{"compound": "wurtzite AlN co-doped with 12.5% Mg and 12.5% Hf on the cation sublattice, with the dopants restricted to every other basal plane", "system": "zero stress, Al36Mg6Hf6N48 supercell, lowest-energy unconstrained polarization switching path found for 48 formula units", "method": "DFT-PBEsol", "remark": "not checked against measurements", "ferroelectric switching energy barrier [meV per formula unit]": 73.8}